{"compound": "[Ce(C6H5O7)(OH)(H2O)4]− in water", "system": "distorted dodecahedral, doublet, ligand bound by 1 alcohol OH and 2 carboxyl O, protonated at coordinated alcohol O; ligand, in any protonation state: citrate", "method": "B3LYP-D4/C-PCM with no outer waters", "shortest Ce–O(carboxyl) bond length [Å]": 2.449, "longest Ce–O(carboxyl) bond length [Å]": 2.470, "d(Ce–OH, ligand alcohol) [Å]": 2.534, "r(Ce-OH) [Å]": 2.312, "minimum Ce–O(H2O) bond distance [Å]": 2.634, "max. cerium–water bond length r(Ce–Ow) [Å]": 2.843}